First-principles data

RPA@r2SCAN gives CuAlS$_2$ [#115] a heat of formation of -1.10 eV/atom.

MS0 gives Pb$_2$GeO$_4$ [#139] (remark: doubtful) a harmonic mean of the directional hole effective masses of 0.879 m_0.

HSE06 predicts that Ca$_2$LaTaO$_6$ [#148] has a computed band-gap energy of 5.35 eV.

HISS gives NbAg$_7$ [#225] (remark: doubtful: a missing or small moment may come from starting with too little spin, or none) a DOS within ~0.2 eV of E$_F$ of 0.889 states/eV per atom.